Simulation summary

Task: estimate the r2SCAN-L result for MgNi4Ga3 in R-3m (8 GPa).
Answer: theoretical VBM–CBM gap 0.00 eV

Task: estimate the LAK result for Ga3Al2N4P in R3m (9 GPa).
Answer: theoretical VBM–CBM gap 0.00 eV

Task: estimate the rSCAN result for ZnBiP in P3m1.
Answer: theoretical VBM–CBM gap 0.00 eV

Q: What does HSE06 give for In2B2PAs3 in Cm (-0.75% biaxial strain in the (010) plane)?
A: The theoretical VBM–CBM gap is 0.45 eV.

Task: estimate the HSE06 result for Co2InAg3Au4 in Amm2 (remark: not the ground state).
Answer: theoretical VBM–CBM gap 0.00 eV

Task: estimate the HSE06 result for RbVCl6 in C2/m.
Answer: theoretical VBM–CBM gap 2.08 eV

Task: estimate the r2SCAN+D3(BJ) result for Bi4As2Se3 in P-3m1.
Answer: theoretical VBM–CBM gap 0.51 eV

Task: estimate the HSE06 result for ordered In0.25Al0.75N in R3m.
Answer: theoretical VBM–CBM gap 2.45 eV